First-principles data

formula & space group & case & functional & remark & result \\
\hline
SnGeSiN$_4$ & P2$_1$/m & - & r2SCAN+D3(BJ) & - & calculated smallest direct gap 2.278 eV \\
TiWAgCu2 & I4mm & - & PET-OMat-S (machine-learned potential) & - & volume 14.7 Å³/atom \\
(001) Ta$_2$VSi$_6$ surface & C222 & film thickness 19.6 Å & vdW-DF & doubtful: it includes the strain energy of another functional's geometry & surface energy 2.16 J/m2 \\
SnCuO$_2$ & P4mm & isolated sheet, N = 2 layers & PBE+D3(BJ) & doubtful & density of states within about 0.2 eV of the Fermi level 0.310 states/eV per atom \\